DFT (LDA) gives tetragonal GeAs₂S₂Te₂ (I4̄m2) a density of states within about 0.2 eV of the Fermi level of 0.557 states/eV per atom. TPSS gives ScInAl2As4 (P4/mmm) a density of states within about 0.2 eV of the Fermi level of 0.298 states/eV per atom. DFT-PBEsol gives monoclinic ordered PtGe₀.₂₅Si₀.₇₅ (Pm) (in the Ni₄GeSi₃ lattice) a density of states within about 0.2 eV of the Fermi level of 0.189 states/eV per atom. PBEsol+SOC gives tetragonal W₇Re (P4̄m2) (remark: doubtful) a density of states within about 0.2 eV of the Fermi level of 0.543 states/eV per atom. DFT-PBEsol gives orthorhombic FeCoPtNi (Pmmm) a density of states within about 0.2 eV of the Fermi level of 0.716 states/eV per atom, a spin polarisation near the Fermi level of -41.25 % and a largest spin moment on one atom of 2.844 μB. LAK gives tetragonal Co₂PdPtCu₄ (P4mm) (under 5 GPa) a density of states within about 0.2 eV of the Fermi level of 0.490 states/eV per atom, a spin polarisation near the Fermi level of -41.36 % and a largest spin moment on one atom of 2.103 μB. DFT-PBE gives trigonal NiCuIn (P3m1) a density of states within about 0.2 eV of the Fermi level of 0.507 states/eV per atom. DFT (r2SCAN) gives monoclinic HfNbRe₂ (C2/m) (in the TaNbRe₂ lattice) a density of states within about 0.2 eV of the Fermi level of 0.496 states/eV per atom and a mean Fermi velocity of 6.306 10⁵ m/s. vdW-DF-cx predicts that monoclinic Ga₃AlN₂AsP (Cm) (-0.75% biaxial strain parallel to (010)) (remark: doubtful) has a density of states within about 0.2 eV of the Fermi level of 0.077 states/eV per atom. DFT-PBE predicts that tetragonal ordered Ba₀.₅Sr₀.₅NbO₃ (P4/mmm) has a density of states within about 0.2 eV of the Fermi level of 0.262 states/eV per atom, a shear modulus (Hill average) of 88.25 GPa, a Young's modulus (Hill average) of 226.0 GPa, a Poisson's ratio (Hill average) of 0.280, a longitudinal speed of sound in a polycrystal of 6.860 km/s and a transverse speed of sound in a polycrystal of 3.790 km/s. DFT-PBEsol predicts that hexagonal TiWN₂ (P6̄m2) has a density of states within about 0.2 eV of the Fermi level of 0.217 states/eV per atom and a mean Fermi velocity of 2.427 10⁵ m/s. vdW-DF2 predicts that orthorhombic MoAg (Cmmm) (remark: doubtful: it relaxed to a cell whose proportions differ from the given one's by over 8%) has a density of states within about 0.2 eV of the Fermi level of 0.831 states/eV per atom and a mean Fermi velocity of 4.937 10⁵ m/s. DFT (r2SCAN) gives face-centered cubic platinum a density of states within about 0.2 eV of the Fermi level of 1.775 states/eV per atom and a mean Fermi velocity of 4.184 10⁵ m/s. PW91 predicts that FeB-type manganese monoboride (Pnma) (+2% strain applied along the [100] axis) has a density of states within about 0.2 eV of the Fermi level of 0.510 states/eV per atom, a spin polarisation near the Fermi level of 29.55 % and a largest spin moment on one atom of 1.954 μB. WC gives hexagonal Y₂TlP₃ (P6̄m2) a density of states within about 0.2 eV of the Fermi level of 0.282 states/eV per atom. DFT-PBEsol gives trigonal TiMoGe (P3m1) a density of states within about 0.2 eV of the Fermi level of 0.678 states/eV per atom, a mean Fermi velocity of 2.665 10⁵ m/s, a Drude plasma energy (mean over directions) of 3.311 eV, a Drude plasma energy (in the basal plane) of 3.123 eV, a Drude plasma energy (along c) of 3.658 eV and a resistivity times mean free path, ρλ (mean over directions) of 16.79 10⁻¹⁶ Ω m². DFT (r2SCAN) gives orthorhombic SmLaRh₂Pt₂ (Imm2) a density of states within about 0.2 eV of the Fermi level of 0.935 states/eV per atom, a spin polarisation near the Fermi level of 50.04 % and a largest spin moment on one atom of 5.554 μB. LAK gives GaAl (C2/m) (remark: doubtful: the k-mesh, or the interpolation on it, may be too coarse) a density of states within about 0.2 eV of the Fermi level of 0.358 states/eV per atom. DFT-PBEsol predicts that CoPtAl2 (P4/mmm) has a density of states within about 0.2 eV of the Fermi level of 0.360 states/eV per atom and a mean Fermi velocity of 5.984 10⁵ m/s. revTPSS predicts that trigonal Ga₂NAs (P3m1) has a density of states within about 0.2 eV of the Fermi level of 0.136 states/eV per atom. DFT-PBE predicts that B27 titanium monosilicide (ε_biax = -2.25% in the (001) plane, all other strains zero) has a density of states within about 0.2 eV of the Fermi level of 0.305 states/eV per atom, an energy relative to the unstrained cell of 18.47 meV/atom and a mean in-plane stress, positive in tension of -8.917 GPa. rev-vdW-DF2 gives hexagonal BiTaSe₄ (P6̄m2) (-1.5% biaxial strain parallel to (0001)) a density of states within about 0.2 eV of the Fermi level of 0.757 states/eV per atom. PBE+D3(BJ) predicts that monoclinic PdTa₂S₂Se₄ (C2/m) (-1% biaxial strain parallel to (010)) has a density of states within about 0.2 eV of the Fermi level of 0.195 states/eV per atom, an energy relative to the unstrained cell of 1.777 meV/atom and a mean in-plane stress, positive in tension of -1.282 GPa. r2SCAN+SOC gives Ta2I (C2/m) a density of states within about 0.2 eV of the Fermi level of 0.835 states/eV per atom and a mean Fermi velocity of 3.622 10⁵ m/s. DFT-PBEsol predicts that LiPd (Pm-3m) (on the lattice of MgPd) has a density of states within about 0.2 eV of the Fermi level of 0.333 states/eV per atom and a mean Fermi velocity of 7.482 10⁵ m/s. DFT-PBEsol predicts that orthorhombic TiNiAl₂ (Pmc2₁) has a density of states within about 0.2 eV of the Fermi level of 0.770 states/eV per atom. AM05 predicts that tetragonal Ag₂Cu₂PF (P4mm) has a density of states within about 0.2 eV of the Fermi level of 0.084 states/eV per atom. DFT-PBEsol gives tetragonal ruthenium dioxide (P4₂/mnm) (ε_biax = +2.4% in the (001) plane, all other strains zero) a density of states within about 0.2 eV of the Fermi level of 0.639 states/eV per atom, an energy relative to the unstrained cell of 19.78 meV/atom and a mean in-plane stress, positive in tension of 12.42 GPa. DFT (LDA) predicts that gamma-titanium monohydride (P4₂/mmc) (under 5 GPa) has a density of states within about 0.2 eV of the Fermi level of 0.574 states/eV per atom and a mean Fermi velocity of 2.615 10⁵ m/s. DFT (LDA) gives rhombohedral RuFe₃Pb₄ (R3) a density of states within about 0.2 eV of the Fermi level of 1.049 states/eV per atom, a spin polarisation near the Fermi level of -57.46 % and a largest spin moment on one atom of 2.182 μB. rVV10 predicts that ScMnBC (P4mm) has a density of states within about 0.2 eV of the Fermi level of 0.669 states/eV per atom, a spin polarisation near the Fermi level of 14.28 % and a largest spin moment on one atom of 0.964 μB. DFT-PBEsol gives orthorhombic NbV (Cmmm) a density of states within about 0.2 eV of the Fermi level of 1.537 states/eV per atom and a mean Fermi velocity of 4.160 10⁵ m/s.